Crystal	Symmetry	Case	Functional	Remark	Result
ordered Hg$_{0.2}$Zn$_{0.8}$Se$_{0.4}$Te$_{0.6}$	R3m, #160	+1.2% uniaxial strain along [11-20]	r2SCAN	-	energy difference ΔE with respect to the unstrained lattice 0.732 meV atom⁻¹; applied uniaxial stress (σ > 0 for tension) 0.706 GPa
Al2O3	R3m	+3% biaxial strain in the (0001) plane, other dimensions held	PET-MAD-S 1.6 (machine-learned potential)	-	energy difference ΔE with respect to the unstrained lattice 29.33 meV atom⁻¹; average in-plane stress (σ$_{xx}$ + σ$_{yy}$)/2 (tensile > 0) 16.14 GPa
MgPbSn$_2$Te$_4$	P2/m, #10	+4.5% biaxial strain in the (001) plane	r2SCAN	-	energy difference ΔE with respect to the unstrained lattice 25.09 meV atom⁻¹; average in-plane stress (σ$_{xx}$ + σ$_{yy}$)/2 (tensile > 0) 2.697 GPa
zincblende GaN	F$\bar{4}$3m, #216	+1.2% biaxial strain in the (110) plane	LDA	-	energy difference ΔE with respect to the unstrained lattice 4.062 meV atom⁻¹; average in-plane stress (σ$_{xx}$ + σ$_{yy}$)/2 (tensile > 0) 4.808 GPa
B20 CoSi	P2$_1$3, #198	+3% uniaxial strain along [111], other dimensions held	PBEsol	-	energy difference ΔE with respect to the unstrained lattice 11.40 meV atom⁻¹; applied uniaxial stress (σ > 0 for tension) 11.09 GPa
O$_6$Ru$_2$Sr	P$\bar{3}$1m, #162	+1.6% biaxial strain in the (10-10) plane	HISS	doubtful: the cells may differ in a second way, such as a distortion that only some of them made, so their differences needn't come from the stated change	energy difference ΔE with respect to the unstrained lattice -52.26 meV atom⁻¹; average in-plane stress (σ$_{xx}$ + σ$_{yy}$)/2 (tensile > 0) 0.335 GPa
fluorite-type Cl$_2$Sr	-	-3% biaxial strain in the (001) plane	LDA	-	energy difference ΔE with respect to the unstrained lattice 14.20 meV atom⁻¹; average in-plane stress (σ$_{xx}$ + σ$_{yy}$)/2 (tensile > 0) -3.006 GPa
ordered In$_{0.5}$Al$_{2.5}$N$_2$As	R3, #146	+2.4% biaxial strain in the (0001) plane	r2SCAN	-	energy difference ΔE with respect to the unstrained lattice 14.54 meV atom⁻¹; average in-plane stress (σ$_{xx}$ + σ$_{yy}$)/2 (tensile > 0) 5.952 GPa